Computed values

With optPBE-vdW, we obtain for CrB-type YGe [Cmcm] a density of electronic states g(E) within roughly 0.2 eV on either side of the Fermi level of 0.512 states/eV per atom and an average vF of 4.585 10⁵ m/s.